Simulation summary

Th2CoC (space group Cmcm) was studied in phonons alone in r²SCAN, at 300 K, where its r2SCAN electron mean free path at 300 K equals 4.1 nm.